Calculated properties

initially clean α-Al2O3(1-102) surface with 0.8 O atoms per nm² each replaced by 2 Cl, reaction O(surface) + Cl2(g) → 2 Cl(surface) + 1/2 O2(g), cell area 1.22 nm² by RPBE//r²SCAN+rVV10 (remark: not checked against measurements) => average reaction energy from zero to this coverage -0.19 eV